First-principles data

amorphous SiO2 with 4.1 F per nm², (dimethylamino)trimethylsilane adsorbed, 1.45 nm² cell | optB88-vdW//r2SCAN+rVV10 (remark: not checked against measurements; one patch of a glass that a learned potential made; the slab has a lower form) | non-dissociative adsorption energy (negative if bound) -0.90 eV